At the r2SCAN+U+rVV10 level, HoCoFeCl7 in #12 (remark: 4f levels left out) shows a calculated band gap of 2.43 eV.

At the HSE level, BaIrO4 in Pm shows a calculated band gap of 1.42 eV.